Computed values

Q: What does DFT-PBEsol give for Nb3Mo2Pd (space group #123)?
A: The C33 is 325.2 GPa, the C44 is 45.86 GPa, the Drude ħω_p (rms average over x, y and z) is 4.402 eV, the in-plane Drude plasma frequency is 4.225 eV, the Drude plasma frequency for light polarized along c is 4.735 eV and the bulk resistivity × MFP, directional mean is 10.79 10⁻¹⁶ Ω m².

Task: estimate the DFT-PBEsol result for BaCuSn3 (space group #107).
Answer: C33 90.39 GPa, C44 31.78 GPa, Drude ħω_p (rms average over x, y and z) 4.611 eV, in-plane Drude plasma frequency 5.443 eV, Drude plasma frequency for light polarized along c 2.126 eV and bulk resistivity × MFP, directional mean 22.12 10⁻¹⁶ Ω m²

Q: What does DFT-HSE06 give for Ti4AlO2S (space group #187)?
A: The C33 is 330.3 GPa, the C44 is 142.7 GPa, the Poisson's ratio (Voigt–Reuss–Hill average) is 0.231, the aggregate compressional wave velocity VP is 8.421 km/s, the vt (polycrystal) is 4.980 km/s and the elastic Debye temperature θD is 712.8 K.

Task: estimate the DFT-PBEsol result for Ti2Ru3PtAl2 (space group #123).
Answer: C33 412.9 GPa, C44 96.22 GPa, Poisson's ratio (Voigt–Reuss–Hill average) 0.292, aggregate compressional wave velocity VP 6.181 km/s, vt (polycrystal) 3.350 km/s and elastic Debye temperature θD 462.8 K

Q: What does DFT-PBEsol give for LaPtBiO6 (space group #149)?
A: The C33 is 141.3 GPa, the C44 is 56.81 GPa, the Poisson's ratio (Voigt–Reuss–Hill average) is 0.338, the aggregate compressional wave velocity VP is 4.910 km/s, the vt (polycrystal) is 2.428 km/s and the elastic Debye temperature θD is 332.9 K.

Task: estimate the DFT-PBEsol result for ordered Ba0.5Sr0.5La2MgO5 (space group #97).
Answer: C33 199.9 GPa, C44 56.44 GPa, Poisson's ratio (Voigt–Reuss–Hill average) 0.282, aggregate compressional wave velocity VP 5.538 km/s, vt (polycrystal) 3.053 km/s and elastic Debye temperature θD 412.2 K

Task: estimate the DFT-PBEsol result for RhIn2 (space group #140).
Answer: C33 159.8 GPa, C44 46.73 GPa, Poisson's ratio (Voigt–Reuss–Hill average) 0.314, aggregate compressional wave velocity VP 3.981 km/s, vt (polycrystal) 2.073 km/s and elastic Debye temperature θD 256.5 K

Task: estimate the DFT-PBEsol result for La2PdNiSb2 (space group P-6m2).
Answer: C33 96.72 GPa, C44 40.69 GPa, Poisson's ratio (Voigt–Reuss–Hill average) 0.332, aggregate compressional wave velocity VP 4.094 km/s, vt (polycrystal) 2.054 km/s and elastic Debye temperature θD 238.4 K

Q: What does DFT-PBEsol give for Ta2TiVN4 (space group #99)?
A: The C33 is 449.1 GPa, the C44 is 105.4 GPa, the Poisson's ratio (Voigt–Reuss–Hill average) is 0.302, the aggregate compressional wave velocity VP is 6.882 km/s, the vt (polycrystal) is 3.664 km/s and the elastic Debye temperature θD is 569.5 K.

Q: What does DFT-PBEsol give for ordered Ta1.5Nb1.5Ir (space group #155)?
A: The C33 is 373.1 GPa, the C44 is 149.6 GPa, the Poisson's ratio (Voigt–Reuss–Hill average) is 0.293, the aggregate compressional wave velocity VP is 5.238 km/s, the vt (polycrystal) is 2.834 km/s and the elastic Debye temperature θD is 368.3 K.

Task: estimate the HSEsol+SOC result for NaScCuAgCl6 (space group R3).
Answer: C33 41.52 GPa, C44 10.26 GPa, highest zone-center phonon frequency of the computed cell 312.2 cm⁻¹, Poisson's ratio (Voigt–Reuss–Hill average) 0.345, aggregate compressional wave velocity VP 3.746 km/s and vt (polycrystal) 1.822 km/s

Task: estimate the rVV10 result for TaWSSe3 (space group P3m1).
Answer: C33 57.73 GPa, C44 10.16 GPa and Poisson's ratio (Voigt–Reuss–Hill average) 0.265